Calculated properties

Ti<sub>3</sub>Hf<sub>2</sub>C<sub>4</sub> (space group C2/m), silicon substituting for carbon (next to 1 Hf and 5 Ti), 1 in every 12 substituted by DFT-LDA → density of states N(E) averaged over approximately E<sub>F</sub> ± 0.4 eV 0.320 states/eV per atom
VTaB<sub>4</sub>(11-20) (space group P6/mmm), 7.6 Å thick layer by optPBE-vdW (remark: doubtful: it includes the strain energy of another functional's geometry) → surface energy per unit area 2.7 J/m^2
Ti2WCo (space group P4/mmm), neutral W vacancy, 32-atom cell by r²SCAN → mean outward NN displacement Δr around the defect -0.083 Å, largest atomic shift in the host crystal 0.084 Å
Mo<sub>2</sub>WV<sub>2</sub> (space group R-3m) by MACE-MPA-0 (machine-learned potential) → B<sub>0</sub> 282 GPa
RhCaGe<sub>2</sub> (space group C2/m), neutral antisite germanium on the rhodium sublattice, cell size N<sub>atoms</sub> = 32 by HISS → density of states N(E) averaged over approximately E<sub>F</sub> ± 0.4 eV 0.290 states/eV per atom
La3IrPt (space group C2/m) by r²SCAN → formation energy -0.9 eV per atom
Ba<sub>2</sub>Se<sub>3</sub> (space group I4<sub>1</sub>md), chlorine substituting for selenium (5-fold site), 1 in every 18 substituted by r²SCAN → energy of substitution -1.4 eV
Ti2NbAl3 (space group P-3m1), Ta substituting for Nb, 1 in 6 by GGA-PBEsol → energy of substitution 0.1 eV
InGaTe2 (space group I4/mcm), (101) surface, 10.4 Å film by GGA-PBEsol → surface energy per unit area 0.4 J/m^2
Al<sub>2</sub>Mn (space group Fddd) by DFT-LDA → density of states N(E) averaged over approximately E<sub>F</sub> ± 0.4 eV 0.722 states/eV per atom, electron spin polarization in an energy window around E<sub>F</sub> -52.41 %, maximum spin magnetic moment on a single atom 1.130 μ_B
Cs<sub>5</sub>H<sub>4</sub>Br(110) (space group C2/m), 13.0 Å thick layer by HSEsol → conduction band minimum below the vacuum level 0.7 eV
In2TeSe, neutral Te-on-Se antisite in a sheet, 36-atom cell by r²SCAN (remark: doubtful) → conduction band minimum below the vacuum level 4.3 eV
GaNi<sub>3</sub>La<sub>2</sub>Ge<sub>4</sub> (space group P-4m2), neutral germanium self-interstitial, 30-atom supercell, referenced to the pure elements by GAM (remark: doubtful: it includes the strain energy of another functional's geometry) → formation energy E<sub>f</sub> 3.3 eV
ReSeTe, neutral antisite tellurium on the selenium sublattice (site 2 of 2) in a sheet, 36-atom supercell, referenced to the pure elements by PET-OMat-S (machine-learned potential) → formation energy E<sub>f</sub> 0.4 eV
Y2HfGa2 (space group P4/mbm), (100) surface, 14.5 Å film by PET-OMAD-S (machine-learned potential) → surface energy per unit area 1.5 J/m^2
RuAgBi2O6 (space group R3) by r2SCAN+rVV10 → maximum spin magnetic moment on a single atom 1.630 μ_B